Simulation summary

| Compound | Symmetry | Case | Method | Work function [eV] |
|---|---|---|---|---|
| Pt2Be2Tl intermetallic | I4/mmm, tetragonal | (112)-oriented surface | r2SCAN | 3.93 |
| ScNiIn intermetallic | P-62m, hexagonal | (30-32)-oriented surface, NSP calculation | LDA | 4.15 |
| PaFeSb (protactinium iron antimonide) | F-43m, cubic | (110)-oriented surface | r2SCAN | 3.70 |
| Zr8N7 (zirconium nitride) | C2/m, monoclinic | (111)-oriented surface | r2SCAN | 3.17 |
| Ca6Ta7N14 (calcium tantalum nitride) | R-3, rhombohedral | (0001)-oriented surface | PBEsol | 2.92 |
| WTc3 intermetallic | P42/mmc, tetragonal | (111)-oriented surface | r2SCAN | 4.39 |
| HfZrCu intermetallic | P4/nmm, tetragonal | (001)-oriented surface | r2SCAN | 3.86 |
| TiNb2 intermetallic | Fmmm, orthorhombic | (113)-oriented surface | r2SCAN+rVV10 | 4.55 |
| Cr3Al2Ge4 (chromium aluminum germanide) | Fdd2, orthorhombic | (310)-oriented surface | r2SCAN | 4.42 |
| Ta2Mo2C3 (tantalum molybdenum carbide) | C2/m, monoclinic | (001)-oriented surface | r2SCAN | 3.88 |
| Tb2InGe2 (terbium indium germanide) | P4/mbm, tetragonal | (100)-oriented surface | r2SCAN | 3.85 |
| D019 PtCo3 (10-11) | P63/mmc, hexagonal | - | r2SCAN | 4.48 |